At the r²SCAN level, a pair made of nitrogen on the oxygen site and a silicon-on-hafnium antisite defect (NO–SiHf) in HfO4Si (I41/amd) (charge +3, atom: O with 1 N at 1.46 Å, 1 Si at 1.74 Å and 1 Hf at 2.28 Å, 1.5 Å from the defect) shows a QTAIM atomic charge of O in the ground state of -1.03 e and a defect-induced change in the Bader charge on oxygen of 0.45 e.
According to r²SCAN, a pair made of aluminum on the hafnium site and lutetium on the hafnium site (AlHf–LuHf) in monoclinic HfO2 (charge -2) has a net Bader charge of one oxygen atom located 3.1 Å from the center of the defect, for the lower-valued of 2 kinds of site there of -1.43 e, a Bader charge of one O atom 3.1 Å from the defect center (higher value of the 2 types at that distance) of -1.32 e, a Bader charge of one O atom 3.3 Å from the defect center of -1.31 e, a Bader charge of one O atom 3.5 Å from the defect center of -1.43 e, a Bader charge of one O atom 3.8 Å from the defect center of -1.37 e and a Bader charge of one O atom 3.9 Å from the defect center of -1.41 e.
According to r²SCAN on r²SCAN+rVV10 geometries, a surface O atom (bonded to H and Zr, and to Hf of the adsorbate; 0.9 Å above the adsorbate-free surface's top heavy atom) beside intact adsorbed Hf(OMe)4 on hydroxylated m-ZrO2(-111) slab with 4.5 bridge-bonded OH per nm² of surface (coverage 0.75 per nm²) (remark: a bond of the surface opens) has a Q_Bader of O (ground state) of -1.33 e and a Bader charge of O with the core hole (hole charge included) of -0.82 e.
According to r²SCAN on r²SCAN+rVV10 geometries, an O atom (in C4H12NO3Si; bonded to 2 O) of the adsorbed product of the step O-SiH2(NEt2)* + O3 → O-SiH(NEt2)(OOOH)* (earlier: SiH2(NEt2)2 binds at O-H and loses NEt2 as HNEt2) on silanol-terminated SiO2 (α-cristobalite, (101) face) with 4.9 single ≡Si–OH sites per nm² (coverage 0.61 per nm²) (remark: the product may have lower forms) has a Q_Bader of O (ground state) of -0.04 e.
According to r²SCAN, Re on Al's site in alpha-Al2O3 (R-3c) (charge +4) has a mean Bader charge on 3 O atoms at 1.8 Å from the defect centre of -1.18 e, a mean Bader charge on 3 O atoms at 1.9 Å from the defect centre of -1.37 e, a Bader charge of one Al atom 2.9 Å from the defect center of 2.50 e, a mean Bader charge on 3 Al atoms at 3.0 Å from the defect centre of 2.50 e, a mean Bader charge on 3 O atoms at 3.2 Å from the defect centre of -1.66 e and a mean Bader charge on 2 Al atoms at 3.4 Å from the defect centre of 2.51 e.
According to r²SCAN on r²SCAN+rVV10 geometries, a surface O atom (bonded to H and Ga, and to Ti of the adsorbate; accepting an H bond from O, donating an H bond to O; 0.6 Å below the adsorbate-free surface's top heavy atom) beside the adsorbed product of the step O-H* + Ti(NMe2)4 → O-Ti(NMe2)3* + HNMe2 on hydroxylated β-Ga2O3(010), with 5.8 terminal OH and 5.8 bridging OH per nm² (coverage 0.73 per nm²) (remark: the product may have lower forms) has a Q_Bader of O (ground state) of -1.30 e and a Bader charge of O with the core hole (hole charge included) of -1.02 e.
At the r²SCAN on r²SCAN+rVV10 geometries level, an O atom (bonded to Mo) of intact adsorbed MoOCl4 on pristine (101) facet of anatase TiO2 (coverage 0.86 per nm²) (remark: partly dissociated, with a bond stretched by over 18%; at best metastable, as a reacted form is lower) shows a Q_Bader of O (ground state) of -0.66 e, a Bader charge of O with the core hole (hole charge included) of -0.47 e and a core-hole-induced increase in the adsorbate's Bader electron count (overestimates CT) of 0.31.
At the r²SCAN level, a pair made of germanium on the yttrium site and silicon on the yttrium site (GeY–SiY) in bixbyite O3Y2 (charge -2, on the Y site with 6 O at 2.25 to 2.33 Å) shows a mean Bader charge on 2 O atoms at 3.6 Å from the defect centre of -1.46 e, a mean Bader charge on 2 O atoms at 4.0 Å from the defect centre of -1.44 e, a Bader charge of one O atom 4.1 Å from the defect center of -1.42 e, a Bader charge of one Y atom 4.7 Å from the defect center of 2.21 e, a Bader charge of one O atom 5.1 Å from the defect center of -1.43 e and a Bader charge of one Y atom 5.1 Å from the defect center of 2.20 e.
At the r²SCAN on r²SCAN+rVV10 geometries level, a surface O atom (bonded to Ga, and to Si of the adsorbate; level with the adsorbate-free surface's top heavy atom) beside the adsorbed product of the step O-H* + Si2Cl6 → O-Si(SiCl3)Cl2* + HCl (SiCl3 = trichlorosilyl) on GaN(0001) slab with a mixed top termination of 75% Ga–OH and 25% Ga–H2O (coverage 0.95 per nm²) (remark: the slab has an unscreened polarization field; the surface is metastable, as it has a lower form; the product may have lower forms) shows a Q_Bader of O (ground state) of -1.50 e and a Bader charge of O with the core hole (hole charge included) of -0.86 e.